Simulation summary

According to DFT (PBE), HfRuSe₄ [P4/mmm] has a volume of 21.1 Å³/atom.
At the WC level, KSbF₆ [P4₂/mcm] (at 2.5 GPa) shows a volume of 15.8 Å³/atom.